DFT results

| Crystal | Functional | Result |
|---|---|---|
| 2D heterostructure HfS3/PtSTe | r²SCAN+rVV10 with HSE06 band edges | CBO (HfS3 relative to PtSTe) -0.836 eV |
| P63mc GaN(11-20) on R-3 MnTiO3(01-12) | r²SCAN+rVV10 | work of separation 2.56 J m-2; minimum distance across the interface d_min 1.89 Å; dipole potential step across the interface 0.448 eV |
| GdAlO3(100) covered by cubic ZrO2(110) | r²SCAN+rVV10 | work of separation 2.32 J m-2; minimum distance across the interface d_min 2.10 Å; dipole potential step across the interface -0.000808 eV |
| InGaO3(0001) with an Ar(111) overlayer | r²SCAN+rVV10 with HSE06 band edges | VBO (Ar relative to InGaO3) -3.11 eV; CBO (Ar relative to InGaO3) 4.00 eV |